| formula | space group | functional | Tl 6s partial density of states at the Fermi level per eV per Tl atom | Tl 6p partial density of states at the Fermi level per eV per Tl atom | U 6d partial density of states at the Fermi level per eV per U atom | U 5f partial density of states at the Fermi level per eV per U atom | Hf 5d partial density of states at the Fermi level per eV per Hf atom | Te 5s partial density of states at the Fermi level per eV per Te atom |
|---|---|---|---|---|---|---|---|---|
| Tl2U2HfTe6 | C2/m | r2SCAN+rVV10 | 0.00 | 0.005 | 0.048 | 0.11 | 0.062 | 0.00 |